First-principles data

PBEsol ΔSCF on r²SCAN+rVV10 geometries predicts that a Te atom (bonded to 2 C) of gaseous diethyltellurium (TeEt2) (free gas-phase molecule) (remark: its lab check passed, but lacked some of these elements; its calibration, in a metal, may not carry over) has a Te 3d5/2 binding energy (referenced to the vacuum level, calibrated to one measured line) of 579.15 eV.